Simulation summary

Compound  Case  Theory  m(In) within the atomic spheres at t = 162.27 fs [μ_B]  m(In) within the atomic spheres at t = 199.83 fs [μ_B]  m(In) within the atomic spheres at t = 245.75 fs [μ_B]
(110) face of InP with no adsorbed species  recoil ejection of In from the surface, initial kinetic energy 6.631 eV on the In atom 0.64 Å beneath the highest atom (In-P bonds to the surface: 3), velocity 25° from the outward normal at a random open azimuth, 1.47 nm² cell, 0 K, one trajectory  r²SCAN molecular dynamics  0.00  0.01  0.13